DFT results

When Ga2MnSe4 (I-4) is calculated with DFT (LDA), the lowest optical phonon frequency at Γ (imaginary shown as negative) is 73.29 cm⁻¹.

When InAl3AsSb3 (R3m) (on the lattice of GaAl3AsSb3) is calculated with DFT-PBEsol, the lowest optical phonon frequency at Γ (imaginary shown as negative) is 26.70 cm⁻¹.

We ran hybrid DFT (HSE06) on ScZr2MgN (P4/mmm) (on the lattice of ScZr2ZnN) and found that its lowest optical phonon frequency at Γ (imaginary shown as negative) is 198.4 cm⁻¹.

We ran hybrid DFT (HSE06) on AgYMg2 (F-43m) and found that its lowest optical phonon frequency at Γ (imaginary shown as negative) is 100.5 cm⁻¹.

We ran DFT-PBEsol on Ge3Si2 (R-3m) (+4.5% biaxial strain in the (0001) plane, other dimensions held) and found that its lowest optical phonon frequency at Γ (imaginary shown as negative) is 51.33 cm⁻¹.

When Cu3RbO2 (P-3m1) is calculated with MACE-MPA-0 (machine-learned potential), the lowest optical phonon frequency at Γ (imaginary shown as negative) is 26.94 cm⁻¹.

We ran MACE-MPA-0 (machine-learned potential) on Mn2N (P63/mmc) and found that its lowest optical phonon frequency at Γ (imaginary shown as negative) is 103.3 cm⁻¹.

When CoV2 (I4/mcm) is calculated with HSE03, the lowest optical phonon frequency at Γ (imaginary shown as negative) is 147.6 cm⁻¹.

We ran DFT (r2SCAN) on GaInN2 (R-3m) (pressure: 3 GPa) (remark: doubtful: the pseudopotential, basis or grid may have caused an error) and found that its lowest optical phonon frequency at Γ (imaginary shown as negative) is 146.3 cm⁻¹.

When Ca3N2 (P-3m1) (-1.2% equibiaxial strain in (10-10)) is calculated with hybrid DFT (HSE06), the lowest optical phonon frequency at Γ (imaginary shown as negative) is 125.2 cm⁻¹.

We ran PET-OMat-S (machine-learned potential) on ZnAu2Ni (P4mm) and found that its lowest optical phonon frequency at Γ (imaginary shown as negative) is 63.50 cm⁻¹.

When SrAl2TiO6 (R-3) is calculated with PET-OMat-S (machine-learned potential), the lowest optical phonon frequency at Γ (imaginary shown as negative) is 73.96 cm⁻¹, the average lattice thermal conductivity at room temperature is 4.801 W m⁻¹ K⁻¹, the lattice thermal conductivity κ⊥ (normal to c) at room temperature is 5.553 W m⁻¹ K⁻¹, the κL along the c axis at room temperature is 3.296 W m⁻¹ K⁻¹ and the mean phonon thermal conductivity κph at room temperature, excluding phonon-isotope scattering is 4.813 W m⁻¹ K⁻¹.